Simulation summary

We ran hybrid DFT (HSE06) on scandium aluminum oxide (Sc3Al5O12) (R-3, #148) and found that its theoretical minimum vertical gap between the valence and conduction bands is 6.37 eV.

When K2Zn6O7 (Pnnm) is calculated with hybrid DFT (HSE06), the theoretical minimum vertical gap between the valence and conduction bands is 2.54 eV.

We ran hybrid DFT (HSE06) on GeSe2 (germanium diselenide) (I-42d, #122) and found that its theoretical minimum vertical gap between the valence and conduction bands is 2.81 eV, its ρ is 4.45 g/cm^3 and its energy relative to competing phases is 25 meV atom⁻¹. Experiment gives GeSe2 (P21/c) a band gap of 2.5 eV (crystalline). Experiment gives GeSe2 (amorphous) a density of 4.16 g/cm³ (293 K).

When KIO3 (potassium iodate) (R3c, #161) is calculated with hybrid DFT (HSE06), the theoretical minimum vertical gap between the valence and conduction bands is 4.08 eV. Experiment gives KIO3 (P1) an optical gap of 4.02 eV (single crystal, 298 K, optical absorption edge).